GGA-PBEsol gives cubic ZnCd3O4 (Pm-3m, #221) an electronic DOS in a window of about ±0.4 eV centered on the Fermi energy of 0.048 states/eV per atom.

GGA-PBE predicts that C incorporated on the N sublattice in theta-tantalum nitride (P-6m2, #187) (1 out of 18) (remark: doubtful) has an electronic DOS in a window of about ±0.4 eV centered on the Fermi energy of 0.142 states/eV per atom.

GGA-PBEsol gives Sb incorporated on the Si sublattice (site 3 of 4) in monoclinic LaTi3Si4 (Pm, #6) (25% Sb-doped) an electronic DOS in a window of about ±0.4 eV centered on the Fermi energy of 0.649 states/eV per atom.

r2SCAN meta-GGA predicts that trigonal NiAgCu2 (P3m1, #156) has an electronic DOS in a window of about ±0.4 eV centered on the Fermi energy of 0.629 states/eV per atom.

RPBE gives a neutral Hf vacancy (next to 5 C and 1 N) in TiHf2C2N (I4mm) (30-atom cell) an electronic DOS in a window of about ±0.4 eV centered on the Fermi energy of 0.261 states/eV per atom.

GGA-PBE gives Ta substituting for Zr (site 3 of 3) in Hf2Zr3NbN6 (P3m1) (16.7% Ta) an electronic DOS in a window of about ±0.4 eV centered on the Fermi energy of 0.282 states/eV per atom.

DFT-LDA gives CsCl-type TiOs an electronic DOS in a window of about ±0.4 eV centered on the Fermi energy of 0.221 states/eV per atom.

r²SCAN+rVV10 predicts that the neutral Co vacancy in orthorhombic FeCo2Pt (Pmmm, #47) (32-atom simulation cell) has an electronic DOS in a window of about ±0.4 eV centered on the Fermi energy of 0.840 states/eV per atom, a spin polarization P close to the Fermi level of -68.10 %, a total spin magnetic moment of the cell of 54.84 Bohr magnetons and a maximum site-projected spin moment of 3.035 Bohr magnetons.

GGA-PBE predicts that a neutral C-on-N antisite in Zr4Al2CN (P-3m1) (32-atom cell) has an electronic DOS in a window of about ±0.4 eV centered on the Fermi energy of 0.374 states/eV per atom.

GGA-PBE gives a neutral Hf-on-Mo antisite (3-fold site) in rhombohedral Hf2Mo2C3 (R3m, #160) (28-atom simulation cell) an electronic DOS in a window of about ±0.4 eV centered on the Fermi energy of 0.469 states/eV per atom.

r2SCAN meta-GGA predicts that Si incorporated on the Sb sublattice (site 2 of 2) in rhombohedral Ga2AsSb (R3m, #160) (1 out of 8) has an electronic DOS in a window of about ±0.4 eV centered on the Fermi energy of 0.109 states/eV per atom.

GGA-PBEsol gives As substituting for Sn in RuSn2 (I4/mcm) (6.25% As) an electronic DOS in a window of about ±0.4 eV centered on the Fermi energy of 0.591 states/eV per atom.